{"formula": "tetragonal Mo13Nb2Ta", "sg": "P4/mmm, no. 123", "xc": "PBEsol", "Voigt–Reuss–Hill shear modulus [GPa]": 124.2, "Young's modulus (Voigt–Reuss–Hill average) [GPa]": 322.2, "frequency of the highest optical mode at Γ in the computed cell [1/cm]": 273.1, "excess enthalpy over a mechanical mixture of Pm-3m Nb3Mo13 and Pm-3m Ta3Mo13 [meV atom⁻¹]": -0.168, "Poisson's ratio (Voigt–Reuss–Hill average)": 0.297, "polycrystalline longitudinal sound velocity [km s⁻¹]": 6.345}
{"formula": "Sn4PtS5Se5", "sg": "Cm", "case": "sheet, 2 layers", "xc": "rev-vdW-DF2", "hole effective mass mh* harmonically averaged over directions [m₀]": 0.413}
{"formula": "tetragonal Ta3B2", "sg": "P4/mbm, no. 127", "case": "W_Ta (12-fold site), 1 of 18 replaced", "xc": "HSE06", "electronic density of states near the Fermi level (within about 0.4 eV) [states/eV per atom]": 0.199}
{"formula": "In2Ga2P3As", "sg": "Pm", "case": "neutral Ga-on-As antisite (next to 3 Ga and 1 In), 32-atom cell, from the pure elements", "xc": "LDA", "remark": "doubtful: it includes the strain energy of another functional's geometry", "ΔEf [eV]": 1.66}
{"formula": "monoclinic AlNbO4 (aluminum niobate)", "sg": "P2, no. 3", "xc": "r2SCAN", "a [Å]": 5.923, "b lattice parameter [Å]": 5.332, "c-axis lattice parameter [Å]": 9.629, "lattice angle β of the conventional cell [°]": 93.21}
{"formula": "monoclinic Al3In2N5", "sg": "C2, no. 5", "case": "neutral Va_N (next to 3 Al and 1 In), supercell size: 30 atoms", "xc": "r2SCAN", "mean radial shift ⟨Δr⟩ of the defect's first neighbours (negative if inward) [Å]": 0.050, "maximum host-atom displacement Δr_max [Å]": 0.300}
{"formula": "eta-Ti3N2", "sg": "R-3m, no. 166", "case": "(11-20)-oriented surface, 4.5 Å slab", "xc": "r2SCAN", "average distance from each atom to its closest neighbor [Å]": 1.954, "z_max − z_min of the slab's atomic positions [Å]": 2.913, "minimum interatomic distance [Å]": 1.876}
{"formula": "tetragonal Co2CaSiP", "sg": "I4mm, no. 107", "case": "(100)-oriented surface, 7.6 Å slab", "xc": "v2-sregTM", "electronic density of states near the Fermi level (within about 0.2 eV) [states/eV per atom]": 0.765}
{"formula": "Hf2Ti2VN5", "sg": "R-3m", "case": "neutral Hf-on-V antisite, 40-atom cell", "xc": "r2SCAN", "electronic density of states near the Fermi level (within about 0.4 eV) [states/eV per atom]": 0.418}
{"formula": "Sc2Ge", "sg": "P4/nmm", "case": "Sn substituting for Ge, 1 in 8", "xc": "HSE06", "electronic density of states near the Fermi level (within about 0.4 eV) [states/eV per atom]": 0.401}
{"formula": "monoclinic Sn3Pt7", "sg": "C2/m, no. 12", "case": "(110)-oriented surface, 7.6 Å slab", "xc": "HSE06", "electronic density of states near the Fermi level (within about 0.2 eV) [states/eV per atom]": 0.326}
{"formula": "tetragonal Ga4Cu3La", "sg": "P4/mmm, no. 123", "case": "neutral Cu_Ga, supercell size: 32 atoms", "xc": "rev-vdW-DF2", "electronic density of states near the Fermi level (within about 0.4 eV) [states/eV per atom]": 0.441}
{"formula": "SrPtO3", "sg": "Cmcm", "case": "neutral H interstitial, 30-atom cell", "xc": "LAK", "total spin moment ms of the cell [Bohr magnetons]": 1, "maximum local spin moment [Bohr magnetons]": 0.333}
{"formula": "triclinic Be4Sn4P6BiSb", "sg": "P1, no. 1", "xc": "PBEsol", "remark": "doubtful: it relaxed to a cell whose proportions differ from the given one's by over 8%", "Voigt–Reuss–Hill shear modulus [GPa]": 43.27, "Young's modulus (Voigt–Reuss–Hill average) [GPa]": 107.3, "frequency of the highest optical mode at Γ in the computed cell [1/cm]": 582.1, "excess enthalpy over a mechanical mixture of C2 Be2Sn2P3Sb and C2 Be2Sn2P3Bi [meV atom⁻¹]": 0.569, "Poisson's ratio (Voigt–Reuss–Hill average)": 0.240, "polycrystalline longitudinal sound velocity [km s⁻¹]": 5.056}
{"formula": "tetragonal AlTa4S8", "sg": "I-4m2, no. 119", "case": "neutral N_i, supercell size: 26 atoms", "xc": "MN15-L", "electronic density of states near the Fermi level (within about 0.4 eV) [states/eV per atom]": 0.272}
{"formula": "monoclinic Ge4Se3Te", "sg": "P21/m, no. 11", "xc": "PET-OMAD-S (machine-learned potential)", "remark": "doubtful: it includes the strain energy of another functional's geometry", "ΔHf [eV atom⁻¹]": -0.17}
{"formula": "Cr2AgS4", "sg": "C2/m", "xc": "HSE03", "electronic density of states near the Fermi level (within about 0.2 eV) [states/eV per atom]": 0.307, "DOS spin polarization near EF [%]": 51.29, "maximum local spin moment [Bohr magnetons]": 2.918}
{"formula": "rhombohedral Zn2Au4YMg", "sg": "R-3m, no. 166", "case": "(11-20)-oriented surface, 4.5 Å slab", "xc": "HSE06", "remark": "doubtful", "electronic density of states near the Fermi level (within about 0.2 eV) [states/eV per atom]": 0.442}
{"formula": "cubic AuPdLaCa", "sg": "F-43m, no. 216", "case": "(110)-oriented surface, 10.2 Å slab", "xc": "rMS-RPBEl", "electron work function [eV]": 2.51}
{"formula": "ZnIn5Te8", "sg": "C2", "case": "neutral In vacancy (site 2 of 4), 28-atom cell", "xc": "LDA", "electronic density of states near the Fermi level (within about 0.4 eV) [states/eV per atom]": 0.288}
{"formula": "rhombohedral Sn3Ge3Si2", "sg": "R3m, no. 160", "case": "neutral Va_Si (site 2 of 2), supercell size: 32 atoms", "xc": "r2SCAN-L", "remark": "doubtful: a label or description may not fit the structure that was computed", "electronic density of states near the Fermi level (within about 0.4 eV) [states/eV per atom]": 0.235}
{"formula": "rhombohedral InYNa2I6", "sg": "R3, no. 146", "case": "Hg_Na (site 2 of 2), 1 of 6 replaced", "xc": "PBEsol", "remark": "doubtful: the moment doesn't fit the electron count, so bands are partly filled on this k-mesh", "total spin moment ms of the cell [Bohr magnetons]": 0.778, "maximum local spin moment [Bohr magnetons]": 0.283}
{"formula": "YZn2Ge2", "sg": "Cmcm", "case": "(001) surface, 7.9 Å film", "xc": "HSE06", "electron work function [eV]": 3.94}
{"formula": "tetragonal Co2Ti2Y", "sg": "I4/mmm, no. 139", "case": "(100)-oriented surface, 4.1 Å slab", "xc": "r2SCAN", "electronic density of states near the Fermi level (within about 0.2 eV) [states/eV per atom]": 0.831}